| Compound | Space group | Functional | Volumetric mass density [g/cc] | Formation energy ΔEcp relative to the most competing phases [meV/atom] | E_coh [eV atom⁻¹] |
|---|---|---|---|---|---|
| TaW2N5 | P21/c | DFT (r2SCAN) | 12.43 | 66 | 6.69 |